Computed values

Calculations on C at the Σ5 (210)[001] symmetric tilt grain boundary in fcc Cu (1.17 solute atoms per nm²) with RPBE (remark: the same calculation in r2SCAN missed its lab check) yield a solute segregation energy from its most stable site in bulk Cu to the most favourable segregation site (negative for exothermic segregation) of -0.53 eV.